Relaxed structures from a DFT study of a Si vacancy near the interface of SiO2 on the polar faces of 4H-SiC (model 3)

They can include metastable forms and reference structures, such as a clean host or a free molecule. Learned potentials proposed many of the starting structures, and made any amorphous part.

A periodic cell (C91H8O62Si118, charge -2, net moment 2 μB), relaxed in HSE06:
279
Lattice="11.0972 0 0 -0.4268 11.089 0 -0.2774 0.1456 26.3739" pbc="T T T"
C 4.116 4.495 0.607
C 3.276 7.486 0.579
C 8.035 0.793 0.677
C 5.029 1.529 0.706
C 10.13 3.016 0.735
C 7.133 3.769 0.676
C 1.153 5.223 0.749
C 5.51 9.65 0.681
C 0.04 0.057 0.756
C 1.956 2.184 0.754
C 9.296 5.972 0.791
C 6.312 6.713 0.764
C 0.335 8.176 0.795
C 8.516 8.98 0.816
C 2.415 10.415 0.837
Si 3.713 2.754 1.246
Si 9.774 1.268 1.286
Si 6.738 2.032 1.315
Si 0.727 3.5 1.347
Si 8.847 4.247 1.325
Si 5.845 4.984 1.307
Si 2.865 5.744 1.268
Si 5.011 7.944 1.302
Si 4.189 10.888 1.29
Si -0.105 6.459 1.373
Si 8.029 7.207 1.354
Si 2.033 8.66 1.375
Si 10.231 9.448 1.416
Si 7.179 10.185 1.37
Si 1.628 0.546 1.63
C 9.732 1.278 3.202
C 6.728 2.025 3.199
C 3.722 2.763 3.166
C 0.748 3.501 3.232
C 8.855 4.24 3.214
C 5.858 4.982 3.192
C 2.885 5.734 3.175
C 8.017 7.219 3.231
C 5.009 7.944 3.195
C 7.168 10.165 3.237
C 4.17 10.891 3.198
C -0.097 6.462 3.251
C 2.041 8.669 3.257
C 10.179 9.429 3.286
C 1.616 0.546 3.414
Si 8.441 2.512 3.841
Si 5.437 3.259 3.824
Si 2.46 4.005 3.834
Si 7.576 5.478 3.841
Si 4.584 6.219 3.835
Si 6.303 0.3 3.851
Si 3.346 1.051 3.893
Si 0.313 1.796 3.915
Si 10.566 4.739 3.866
Si 1.611 6.947 3.875
Si 9.727 7.699 3.886
Si 6.724 8.435 3.851
Si 3.744 9.171 3.865
Si 8.881 10.655 3.879
Si 0.769 9.889 3.951
C 6.302 0.296 5.736
C 8.439 2.514 5.73
C 5.443 3.258 5.715
C 2.465 4.004 5.728
C 7.58 5.478 5.727
C 4.588 6.22 5.723
C 6.724 8.431 5.735
C 3.331 1.048 5.77
C 0.323 1.79 5.785
C 10.575 4.742 5.751
C 1.613 6.955 5.758
C 9.722 7.699 5.767
C 3.74 9.176 5.75
C 0.762 9.906 5.816
C 8.87 10.65 5.762
Si 1.614 0.557 6.417
Si 9.716 1.287 6.39
Si 6.726 2.025 6.353
Si 3.743 2.777 6.377
Si 0.761 3.517 6.394
Si 8.866 4.246 6.361
Si 5.868 4.987 6.352
Si 2.889 5.725 6.382
Si -0.092 6.468 6.396
Si 8.01 7.203 6.371
Si 5.017 7.94 6.374
Si 2.041 8.674 6.416
Si 10.145 9.418 6.421
Si 7.157 10.151 6.377
Si 4.172 10.895 6.39
C 6.724 2.021 8.222
C 3.735 2.775 8.246
C 8.875 4.251 8.229
C 5.866 4.989 8.224
C 8.016 7.207 8.243
C 5.015 7.94 8.247
C 1.609 0.559 8.301
C 9.72 1.282 8.252
C 0.766 3.516 8.269
C 2.884 5.729 8.257
C -0.087 6.478 8.273
C 2.034 8.682 8.289
C 10.147 9.423 8.301
C 7.156 10.143 8.253
C 4.161 10.892 8.259
Si 7.159 3.756 8.836
Si 10.992 0.062 8.942
Si 8.012 0.785 8.864
Si 5.006 1.536 8.877
Si 2.044 2.29 8.941
Si 10.151 3.007 8.882
Si 4.156 4.493 8.893
Si 1.182 5.24 8.926
Si 9.302 5.982 8.885
Si 6.309 6.717 8.868
Si 3.309 7.45 8.919
Si 8.444 8.918 8.927
Si 5.442 9.663 8.895
Si 2.458 10.404 8.934
Si 0.333 8.197 8.957
C 8.007 0.771 10.722
C 4.997 1.534 10.739
C 10.154 2.996 10.742
C 7.166 3.757 10.687
C 6.318 6.723 10.732
C -0.114 0.07 10.838
C 2.05 2.297 10.837
C 4.15 4.498 10.761
C 1.175 5.243 10.804
C 9.318 5.988 10.755
C 3.301 7.452 10.791
C 8.453 8.909 10.827
C 5.435 9.662 10.772
C 2.448 10.408 10.823
C 0.336 8.21 10.863
Si 6.722 2.022 11.277
Si 8.889 4.249 11.313
Si 5.873 4.989 11.299
Si 9.669 1.303 11.434
Si 8.023 7.159 11.437
Si 5.015 7.923 11.389
Si 7.15 10.145 11.387
Si 4.158 10.907 11.421
Si 1.604 0.572 11.459
Si 3.77 2.798 11.491
Si 0.75 3.526 11.459
Si 2.874 5.715 11.481
Si -0.085 6.472 11.475
Si 2.052 8.685 11.512
Si 10.15 9.442 11.518
C 6.739 1.991 13.078
C 8.909 4.267 13.122
C 5.87 4.998 13.102
C 1.594 0.594 13.329
C 9.605 1.301 13.341
C 0.553 3.488 13.29
C 2.895 5.808 13.303
C 5.036 7.89 13.251
C 7.131 10.117 13.252
C 4.158 10.894 13.317
C 3.954 2.694 13.367
C -0.075 6.492 13.37
C 8.028 7.115 13.35
C 2.066 8.706 13.453
C 10.148 9.469 13.461
Si 6.308 0.341 13.768
Si 8.295 2.667 13.841
Si 4.599 6.121 13.824
Si 6.736 8.354 13.824
Si 0.236 1.79 13.893
Si 5.667 3.314 13.864
Si 7.541 5.269 13.869
Si 3.31 1.084 13.964
Si 10.518 4.781 13.95
Si 1.649 6.924 14.038
Si 9.718 7.687 14.006
Si 3.843 9.148 13.963
Si 8.77 10.669 13.982
Si 0.805 9.987 14.062
C 7.167 3.731 15.082
O 6.429 0.549 15.386
O 4.846 5.941 15.44
O 6.705 8.251 15.448
O -0.006 1.637 15.484
O 10.138 4.912 15.535
H 9.689 7.686 15.484
O 3.219 0.998 15.603
O 4.217 9.114 15.594
O 8.434 10.653 15.615
O 1.661 7.021 15.7
O 1.003 10.188 15.709
H 7.192 3.734 16.165
Si 7.089 11.069 16.433
O 1.118 3.816 16.456
Si 5.541 8.708 16.473
Si 2.258 0.182 16.625
Si 0.476 2.408 16.824
Si 4.706 6.01 17.03
Si 10.683 4.644 17.084
Si 1.817 6.606 17.262
O 6.282 9.92 17.263
O 1.352 1.219 17.507
O 7.9 1.153 17.453
O 3.197 5.819 17.494
O 5.223 7.489 17.484
O 10.332 3.083 17.655
O 5.529 4.825 17.753
O 0.596 5.75 17.797
O 2.736 10.592 17.782
O 9.401 5.457 17.942
O 1.848 7.816 18.369
Si 7.635 1.653 18.933
O 7.07 3.159 19.005
Si 5.764 4.095 19.164
Si 9.691 6.242 19.309
O 10.53 7.665 19.421
Si 2.612 10.533 19.386
O 4.513 3.172 19.634
O 6.548 0.686 19.679
Si 0.944 8.195 19.663
O 9.01 1.527 19.778
O 1.208 9.806 19.808
O 8.228 6.681 19.904
O 3.873 9.619 19.878
O 3.106 0.927 20.069
O 6.026 5.228 20.287
O 10.418 5.208 20.371
O 5.934 7.877 20.474
Si 3.887 2.174 20.75
Si 6.849 6.558 20.692
Si 4.819 8.929 20.988
O 1.41 7.616 21.132
Si 6.306 0.596 21.281
Si 9.074 1.664 21.369
O 5.059 1.538 21.676
O 5.607 10.153 21.727
O 2.965 3.042 21.755
O 9.454 3.159 21.786
Si 10.374 4.484 21.788
O 10.145 0.648 22.019
O 7.629 1.217 21.984
O 3.863 8.12 22.008
O 2.831 5.693 22.088
O 7.188 6.386 22.282
Si 2.512 7.275 22.253
O 0.723 4.129 22.401
Si 2.317 4.249 22.599
O 9.669 5.469 22.846
O 8.771 9.631 23.276
Si 8.268 5.984 23.394
Si 9.514 11.057 23.454
O 2.067 7.598 23.826
O -0.117 11.034 24.132
O 2.701 4.193 24.196
O 8.679 7.267 24.274
Si 8.085 8.728 24.425
O 9.037 0.812 24.485
O 7.689 4.96 24.48
O 6.479 8.634 24.541
O 5.252 4.07 24.631
O 7.186 2.446 24.673
O 3.99 9.101 24.689
O 5.964 11.117 24.686
O 4.099 6.387 24.77
Si 3.193 7.72 25.034
Si 3.907 4.806 25.108
Si 7.603 1 25.2
Si 6.748 3.882 25.196
Si 5.403 9.68 25.202
Si 0.826 0.4 25.579
O 1.366 1.971 25.727
O 8.572 9.395 25.806
O 1.751 10.563 25.803
H 4.758 1.659 25.982
H 9.889 3.183 26.012
H 0.82 5.359 26.025
H 6.057 6.858 26.044
H 9.046 6.137 26.075
H 0.053 8.334 26.073

A periodic cell (C91H8O62Si118, charge -2, net moment 2 μB), relaxed in HSE06:
279
Lattice="11.0972 0 0 -0.4268 11.089 0 -0.2774 0.1456 26.3739" pbc="T T T"
C 4.118 4.493 0.602
C 3.276 7.483 0.579
C 8.035 0.79 0.674
C 5.031 1.526 0.702
C 1.958 2.183 0.748
C 10.132 3.014 0.731
C 7.134 3.764 0.679
C 1.155 5.221 0.745
C 5.511 9.646 0.678
C 0.041 0.055 0.75
C 9.298 5.97 0.788
C 6.314 6.71 0.759
C 0.337 8.174 0.791
C 8.516 8.979 0.812
C 2.415 10.413 0.831
Si 3.715 2.751 1.242
Si 9.775 1.266 1.283
Si 6.739 2.028 1.316
Si 0.729 3.498 1.344
Si 8.85 4.245 1.324
Si 5.847 4.982 1.305
Si 2.867 5.741 1.267
Si 5.013 7.941 1.301
Si 4.19 10.886 1.287
Si -0.103 6.457 1.371
Si 8.031 7.205 1.351
Si 2.034 8.659 1.373
Si 10.232 9.446 1.412
Si 7.18 10.182 1.368
Si 1.629 0.545 1.625
C 9.736 1.277 3.198
C 6.733 2.023 3.197
C 3.727 2.762 3.161
C 0.752 3.5 3.228
C 8.86 4.239 3.211
C 5.862 4.981 3.188
C 2.889 5.733 3.172
C -0.093 6.461 3.247
C 8.022 7.218 3.227
C 5.013 7.943 3.192
C 7.172 10.164 3.234
C 4.174 10.889 3.194
C 2.045 8.668 3.254
C 10.183 9.428 3.281
C 1.62 0.545 3.409
Si 6.307 0.299 3.849
Si 8.446 2.511 3.839
Si 5.441 3.257 3.821
Si 2.465 4.004 3.831
Si 7.581 5.477 3.838
Si 4.588 6.217 3.832
Si 6.729 8.434 3.848
Si 3.35 1.05 3.889
Si 0.318 1.795 3.911
Si 10.571 4.738 3.863
Si 1.616 6.947 3.872
Si 9.732 7.698 3.882
Si 3.748 9.17 3.862
Si 0.774 9.888 3.948
Si 8.885 10.654 3.876
C 6.309 0.296 5.733
C 8.447 2.514 5.726
C 5.451 3.258 5.711
C 2.472 4.003 5.723
C 10.582 4.742 5.747
C 7.587 5.478 5.723
C 4.596 6.22 5.718
C 6.731 8.431 5.731
C 3.748 9.176 5.746
C 3.338 1.048 5.765
C 0.331 1.79 5.78
C 1.62 6.955 5.754
C 9.729 7.699 5.762
C 0.769 9.906 5.811
C 8.878 10.65 5.758
Si 5.876 4.987 6.349
Si 1.621 0.557 6.414
Si 9.724 1.287 6.387
Si 6.733 2.025 6.351
Si 3.75 2.777 6.374
Si 0.769 3.517 6.391
Si 8.874 4.246 6.358
Si 2.897 5.725 6.378
Si -0.085 6.468 6.392
Si 8.018 7.203 6.368
Si 5.025 7.94 6.37
Si 2.048 8.675 6.412
Si 10.153 9.418 6.418
Si 7.165 10.151 6.373
Si 4.179 10.895 6.387
C 9.73 1.283 8.248
C 6.734 2.022 8.219
C 3.746 2.775 8.241
C 8.885 4.252 8.225
C 5.877 4.989 8.22
C 8.026 7.207 8.239
C 5.026 7.941 8.241
C 7.167 10.144 8.248
C 1.618 0.561 8.296
C 0.776 3.517 8.264
C 2.895 5.731 8.251
C -0.078 6.48 8.267
C 2.043 8.684 8.284
C 10.157 9.424 8.297
C 4.171 10.893 8.255
Si 7.17 3.757 8.834
Si -0.094 0.064 8.94
Si 8.023 0.786 8.862
Si 5.017 1.537 8.873
Si 2.055 2.29 8.937
Si 10.161 3.007 8.878
Si 4.166 4.494 8.889
Si 1.193 5.243 8.919
Si 9.312 5.983 8.881
Si 6.319 6.717 8.864
Si 3.32 7.452 8.914
Si 8.454 8.919 8.923
Si 5.453 9.664 8.89
Si 2.467 10.406 8.932
Si 0.343 8.198 8.953
C 8.022 0.773 10.72
C 5.011 1.536 10.735
C 10.165 2.998 10.738
C 7.18 3.759 10.685
C 6.33 6.723 10.728
C -0.1 0.073 10.836
C 2.064 2.299 10.833
C 4.162 4.499 10.756
C 1.188 5.248 10.794
C 9.33 5.989 10.751
C 3.315 7.455 10.781
C 8.465 8.91 10.821
C 5.45 9.663 10.765
C 2.46 10.412 10.819
C 0.348 8.212 10.859
Si 6.737 2.024 11.274
Si 8.902 4.251 11.312
Si 5.884 4.991 11.296
Si 9.685 1.305 11.435
Si 0.765 3.532 11.444
Si 8.034 7.161 11.431
Si 5.026 7.925 11.384
Si 7.164 10.147 11.383
Si 4.173 10.906 11.413
Si 1.617 0.576 11.462
Si 3.784 2.798 11.487
Si 2.888 5.72 11.479
Si -0.071 6.473 11.468
Si 2.068 8.688 11.507
Si 10.162 9.443 11.513
C 6.756 1.995 13.075
C 8.923 4.271 13.125
C 5.88 5 13.1
C 5.052 7.892 13.245
C 7.149 10.119 13.248
C 1.608 0.601 13.334
C 9.625 1.304 13.342
C 0.559 3.493 13.268
C 2.907 5.802 13.29
C 8.041 7.117 13.343
C 4.18 10.892 13.303
C 3.98 2.679 13.364
C -0.061 6.493 13.366
C 2.08 8.711 13.444
C 10.161 9.47 13.454
Si 6.325 0.342 13.761
Si 8.313 2.665 13.841
Si 4.599 6.123 13.817
Si 6.749 8.358 13.817
Si 0.255 1.806 13.91
Si 5.683 3.316 13.861
Si 10.541 4.781 13.934
Si 7.549 5.273 13.861
Si 3.331 1.071 13.968
Si 1.675 6.922 14.018
Si 9.731 7.691 13.994
Si 3.859 9.149 13.955
Si 8.787 10.673 13.979
Si 0.818 9.988 14.057
C 7.183 3.735 15.08
O 6.45 0.554 15.379
O 4.845 5.952 15.437
O 6.728 8.254 15.442
O -0.008 1.735 15.494
O 10.178 4.894 15.541
H 9.701 7.679 15.474
O 3.284 0.908 15.595
O 4.238 9.113 15.587
O 8.453 10.657 15.613
O 1.685 7.033 15.681
O 0.994 10.177 15.703
O 1.697 3.657 16.203
H 7.182 3.73 16.163
Si 7.109 11.075 16.426
Si 5.563 8.711 16.465
Si 2.272 0.159 16.618
Si 0.763 2.536 16.709
Si 4.712 6.019 17.026
Si 10.489 4.766 17.128
Si 1.819 6.577 17.225
O 6.303 9.924 17.257
O 1.392 1.217 17.473
O 7.908 1.163 17.451
O 3.214 5.856 17.529
O 5.254 7.493 17.48
O 10.618 3.222 17.592
O 0.597 5.675 17.684
O 5.536 4.834 17.752
O 2.727 10.538 17.782
O 9.302 5.538 17.991
O 1.778 7.768 18.36
Si 7.619 1.647 18.931
O 7.052 3.155 19.001
Si 5.74 4.087 19.155
Si 9.624 6.28 19.396
O 10.496 7.662 19.442
Si 2.589 10.521 19.381
O 4.491 3.161 19.616
O 6.542 0.672 19.676
Si 0.924 8.18 19.666
O 9.001 1.558 19.773
O 1.191 9.786 19.811
O 3.85 9.613 19.89
O 8.183 6.705 19.996
O 3.082 0.916 20.063
O 6 5.206 20.298
O 10.379 5.191 20.36
O 5.88 7.857 20.512
Si 3.862 2.168 20.733
Si 6.782 6.541 20.748
Si 4.782 8.934 21.01
O 1.379 7.596 21.138
Si 6.289 0.596 21.277
Si 9.061 1.663 21.368
O 5.041 1.54 21.66
O 2.944 3.043 21.739
O 5.588 10.155 21.732
O 9.448 3.153 21.805
Si 10.358 4.481 21.794
O 10.13 0.639 22.009
O 7.614 1.219 21.976
O 3.818 8.143 22.032
O 2.825 5.697 22.091
O 7.117 6.349 22.334
Si 2.482 7.274 22.267
O 0.713 4.149 22.401
Si 2.312 4.25 22.594
O 9.642 5.49 22.817
O 8.766 9.627 23.273
Si 8.246 5.975 23.408
Si 9.507 11.055 23.45
O 2.041 7.59 23.841
O -0.123 11.039 24.125
O 2.707 4.185 24.187
O 8.663 7.265 24.271
Si 8.074 8.729 24.423
O 9.027 0.812 24.475
O 7.723 4.934 24.503
O 6.469 8.632 24.534
O 5.263 4.091 24.623
O 7.166 2.436 24.671
O 3.979 9.099 24.689
O 5.957 11.11 24.683
O 4.087 6.389 24.762
Si 3.181 7.719 25.038
Si 3.908 4.807 25.104
Si 7.595 0.993 25.198
Si 6.75 3.874 25.203
Si 5.394 9.675 25.201
Si 0.825 0.4 25.574
O 1.366 1.97 25.721
O 8.565 9.396 25.801
O 1.75 10.562 25.797
H 4.762 1.655 25.979
H 9.89 3.182 26.008
H 0.823 5.358 26.021
H 6.057 6.856 26.04
H 9.05 6.134 26.073
H 0.056 8.332 26.069

A periodic cell (C91H8O62Si118, charge -3, net moment 1 μB), relaxed in HSE06:
279
Lattice="11.0972 0 0 -0.4268 11.089 0 -0.2774 0.1456 26.3739" pbc="T T T"
C 4.115 4.496 0.606
C 3.275 7.486 0.576
C 8.034 0.794 0.676
C 5.028 1.53 0.704
C 10.13 3.017 0.734
C 7.133 3.77 0.675
C 1.152 5.223 0.747
C 5.51 9.65 0.679
C 0.039 0.057 0.754
C 1.956 2.185 0.752
C 9.296 5.972 0.788
C 6.312 6.713 0.762
C 0.335 8.176 0.793
C 8.515 8.981 0.814
C 2.414 10.415 0.834
Si 3.712 2.754 1.248
Si 9.773 1.269 1.289
Si 6.737 2.033 1.317
Si 0.726 3.501 1.349
Si 8.847 4.248 1.327
Si 5.845 4.985 1.308
Si 2.864 5.744 1.27
Si 5.011 7.944 1.303
Si 4.188 10.889 1.292
Si -0.106 6.459 1.375
Si 8.029 7.207 1.355
Si 2.032 8.66 1.375
Si 10.23 9.448 1.417
Si 7.179 10.186 1.371
Si 1.627 0.547 1.63
C 9.731 1.279 3.2
C 6.728 2.026 3.197
C 3.721 2.764 3.164
C 0.747 3.502 3.23
C 8.854 4.241 3.212
C 5.857 4.983 3.19
C 2.884 5.735 3.173
C -0.098 6.463 3.249
C 8.017 7.219 3.229
C 5.008 7.945 3.192
C 7.168 10.166 3.235
C 4.169 10.891 3.196
C 2.041 8.669 3.255
C 10.178 9.429 3.283
C 1.615 0.547 3.412
Si 8.44 2.513 3.845
Si 5.436 3.259 3.827
Si 2.459 4.006 3.838
Si 7.575 5.478 3.844
Si 4.582 6.219 3.838
Si 6.302 0.301 3.854
Si 3.345 1.052 3.896
Si 0.313 1.797 3.918
Si 10.566 4.74 3.87
Si 1.611 6.947 3.878
Si 9.727 7.699 3.889
Si 6.724 8.435 3.853
Si 3.743 9.172 3.867
Si 8.88 10.655 3.882
Si 0.768 9.889 3.954
C 6.301 0.297 5.734
C 8.439 2.515 5.728
C 5.442 3.259 5.713
C 2.463 4.005 5.726
C 10.575 4.743 5.749
C 7.578 5.479 5.724
C 4.587 6.221 5.721
C 6.723 8.432 5.732
C 3.74 9.177 5.748
C 3.33 1.049 5.769
C 0.323 1.791 5.783
C 1.612 6.955 5.756
C 9.722 7.698 5.766
C 0.761 9.906 5.813
C 8.87 10.65 5.76
Si 1.612 0.557 6.423
Si 9.715 1.288 6.395
Si 6.725 2.026 6.358
Si 3.741 2.778 6.384
Si 0.76 3.518 6.402
Si 8.865 4.247 6.366
Si 5.867 4.988 6.357
Si 2.887 5.725 6.389
Si -0.092 6.467 6.404
Si 8.009 7.204 6.376
Si 5.017 7.941 6.378
Si 2.04 8.675 6.42
Si 10.145 9.418 6.427
Si 7.157 10.151 6.381
Si 4.171 10.896 6.393
C 9.719 1.282 8.249
C 6.723 2.022 8.22
C 3.733 2.776 8.246
C 8.874 4.252 8.225
C 5.865 4.99 8.223
C 8.016 7.207 8.242
C 5.016 7.941 8.243
C 1.607 0.559 8.299
C 0.764 3.516 8.268
C 2.883 5.73 8.258
C -0.086 6.476 8.274
C 2.032 8.683 8.285
C 10.146 9.422 8.3
C 7.156 10.144 8.251
C 4.16 10.893 8.256
Si 7.159 3.757 8.841
Si 10.991 0.063 8.948
Si 8.013 0.787 8.87
Si 5.004 1.538 8.881
Si 10.15 3.007 8.892
Si 4.153 4.495 8.903
Si 1.183 5.236 8.946
Si 9.303 5.981 8.891
Si 6.309 6.717 8.873
Si 3.309 7.451 8.925
Si 8.444 8.919 8.932
Si 5.441 9.665 8.899
Si 2.456 10.404 8.938
Si 2.039 2.291 8.952
Si 0.333 8.195 8.963
C 8.008 0.773 10.723
C 4.996 1.535 10.739
C 10.154 2.996 10.736
C 7.165 3.759 10.686
C 6.318 6.724 10.732
C 10.981 0.07 10.838
C 2.048 2.293 10.836
C 4.149 4.499 10.764
C 1.179 5.237 10.814
C 9.318 5.987 10.754
C 3.304 7.455 10.784
C 8.452 8.909 10.826
C 5.436 9.666 10.77
C 2.448 10.407 10.819
C 0.336 8.209 10.862
Si 6.722 2.025 11.279
Si 8.894 4.245 11.319
Si 5.871 4.989 11.306
Si 9.672 1.312 11.445
Si 8.025 7.157 11.441
Si 5.013 7.926 11.392
Si 7.151 10.148 11.391
Si 4.155 10.907 11.422
Si 1.603 0.573 11.462
Si 3.761 2.799 11.489
Si 0.752 3.518 11.527
Si 2.875 5.72 11.517
Si -0.077 6.463 11.482
Si 2.056 8.683 11.515
Si 10.151 9.44 11.522
C 6.735 1.995 13.078
C 8.9 4.272 13.123
C 5.867 5.007 13.105
C 5.052 7.908 13.249
C 1.586 0.589 13.323
C 9.599 1.292 13.349
C 0.619 3.478 13.31
C 2.917 5.825 13.306
C 8.031 7.116 13.349
C 7.133 10.121 13.253
C 4.156 10.897 13.317
C 3.973 2.671 13.365
C -0.066 6.476 13.364
C 2.063 8.714 13.451
C 10.145 9.46 13.459
Si 6.307 0.344 13.764
Si 8.3 2.669 13.835
Si 4.585 6.141 13.811
Si 6.743 8.361 13.821
Si 0.242 1.84 13.868
Si 5.672 3.325 13.867
Si 10.564 4.722 13.923
Si 7.544 5.268 13.863
Si 3.292 1.077 13.962
Si 1.673 6.911 14.016
Si 9.731 7.667 14
Si 3.841 9.148 13.955
Si 0.801 9.987 14.05
Si 8.773 10.672 13.979
C 7.169 3.732 15.082
O 6.425 0.548 15.385
O 4.855 5.967 15.436
O 6.71 8.261 15.449
O 0.012 1.638 15.471
O 10.176 4.882 15.522
H 9.695 7.669 15.479
O 3.199 0.998 15.606
O 4.215 9.116 15.592
O 8.434 10.648 15.618
O 1.668 7.032 15.691
O 0.992 10.174 15.706
H 7.197 3.734 16.165
Si 7.088 11.065 16.425
Si 5.54 8.71 16.466
Si 2.234 0.174 16.616
O 1.136 3.796 16.555
Si 0.456 2.383 16.829
Si 4.699 6.022 17.018
Si 10.694 4.624 17.073
Si 1.81 6.613 17.244
O 6.277 9.922 17.265
O 7.894 1.15 17.45
O 1.317 1.183 17.522
O 3.192 5.828 17.497
O 5.222 7.497 17.489
O 10.292 3.061 17.635
O 5.519 4.834 17.752
O 0.573 5.778 17.784
O 2.728 10.591 17.776
O 9.395 5.436 17.942
O 1.848 7.82 18.367
Si 7.633 1.658 18.922
O 7.064 3.163 19.006
Si 5.759 4.102 19.155
Si 9.701 6.233 19.294
O 10.528 7.664 19.427
Si 2.607 10.532 19.376
O 4.51 3.177 19.638
O 6.547 0.693 19.679
Si 0.944 8.193 19.655
O 9.005 1.531 19.778
O 1.209 9.805 19.816
O 8.238 6.672 19.906
O 3.872 9.621 19.876
O 3.107 0.925 20.069
O 6.024 5.231 20.285
O 10.429 5.207 20.369
O 5.944 7.883 20.472
Si 3.886 2.174 20.745
Si 6.854 6.558 20.683
Si 4.822 8.93 20.979
O 1.412 7.614 21.13
Si 6.304 0.6 21.276
Si 9.069 1.667 21.366
O 5.057 1.54 21.677
O 5.606 10.155 21.722
O 2.961 3.038 21.756
O 9.455 3.16 21.788
Si 10.375 4.485 21.784
O 10.142 0.651 22.018
O 7.627 1.218 21.986
O 3.87 8.116 22.001
O 2.834 5.69 22.088
Si 2.516 7.275 22.246
O 7.186 6.386 22.278
O 0.722 4.13 22.408
Si 2.317 4.248 22.597
O 9.668 5.47 22.843
O 8.772 9.632 23.275
Si 8.266 5.984 23.388
Si 9.513 11.06 23.452
O 2.071 7.598 23.821
O -0.118 11.038 24.13
O 2.702 4.192 24.195
O 8.677 7.268 24.269
Si 8.084 8.729 24.423
O 9.035 0.813 24.484
O 7.687 4.96 24.476
O 6.478 8.636 24.537
O 5.253 4.071 24.63
O 7.186 2.448 24.672
O 3.99 9.101 24.686
O 5.963 11.118 24.685
O 4.1 6.386 24.768
Si 3.193 7.72 25.032
Si 3.907 4.806 25.11
Si 7.601 1.001 25.201
Si 6.749 3.883 25.197
Si 5.402 9.681 25.203
Si 0.825 0.401 25.58
O 1.365 1.972 25.725
O 8.569 9.396 25.804
O 1.75 10.565 25.8
H 4.756 1.66 25.981
H 9.889 3.183 26.011
H 0.819 5.359 26.023
H 6.058 6.858 26.042
H 9.046 6.137 26.073
H 0.054 8.334 26.071
